Formula & Space group & System & Theory & Remark & Substitution energy E_sub [eV] \\
\hline
rhombohedral Ti3GaC & R-3m, rhombohedral & substitutional Pb impurity at the Ga site, 1/7 substitution & r2SCAN+SOC & doubtful: it includes the strain energy of another functional's geometry & 0.85 \\
NiNb2S4Se2 & - & Te substituting for S (next to 3 Nb) in a sheet, 1 in 12 & BEEF-vdW & doubtful: it includes the strain energy of another functional's geometry & 0.92 \\
inverse Heusler Mn2CoGa & - & substitutional Cd impurity at the Mn site (next to 4 Co and 4 Mn), 1/16 substitution & DFT (PBEsol) & doubtful & 2.06 \\
YWN3 & Pm & P substituting for N (site 2 of 3), 1 in 21 & SevenNet-0 (machine-learned potential) & doubtful & 1.67 \\